Computed values

Crystal	Symmetry	Theory	Magnitude of C_Q(Zr) [MHz]	Highest-frequency Zr NQR line [MHz]
Hf2ZrZn9	R-3m, #166	r²SCAN	11.8	3.54